DFT results

hydroxyl-terminated α-Al2O3(0001) at a bridging OH coverage of 15.3 nm⁻², C atom (in a molecule with no bond to the surface; bonded to H, O and 2 C) of intact adsorbed iPrOH, coverage 0.73 per nm² | r2SCAN ΔSCF on r2SCAN+rVV10 geometries | binding energy Eb of the carbon 1s level with respect to the vacuum level of the surface without adsorbates (calibrated to one measured line): 291.17 eV
(101) face of alpha-cristobalite SiO2 carrying 4.9 hydroxyls per square nanometre as single silanols, C atom (in C9H23HfN3; bonded to H, N and C) of the adsorbed product of the step O-Hf(NEtMe)3* + H → O-Hf(NEtMe)2(NMeCHMe)* + H2 (earlier: Hf(NEtMe)4 binds at O-H and loses NEtMe as HNEtMe), coverage 0.61 per nm² | PBEsol ΔSCF on r2SCAN+rVV10 geometries (remark: its lab check passed, but had no case like this; the product may have lower forms; about the mean of a spin-split line) | binding energy Eb of the carbon 1s level with respect to the vacuum level of the surface without adsorbates (calibrated to one measured line): 289.89 eV
bare, unpassivated (-111) surface of the monoclinic polymorph of HfO2, C atom (bonded to H and 2 C) of intact adsorbed hexafluoroacetylacetone (enol), coverage 0.76 per nm² | HSE06 ΔSCF on r2SCAN+rVV10 geometries (remark: its lab check passed, but had no case like this; at best metastable, as a reacted form is lower) | binding energy Eb of the carbon 1s level with respect to the vacuum level of the surface without adsorbates (calibrated to one measured line): 289.77 eV
bare NiAl(110), C atom (in C2H6ClSi; bonded to 3 H and Si; one of 2 alike) of reacted SiMe2Cl2 (split into C2H6ClSi (on Al and Ni) and Cl (on Al and Ni)), coverage 1.08 per nm² | PBEsol ΔSCF on r2SCAN+rVV10 geometries (remark: its lab check passed, but had no case like this; other products may be lower) | carbon 1s electron binding energy below the Fermi level after calibration against a single experimental peak: 283.82 eV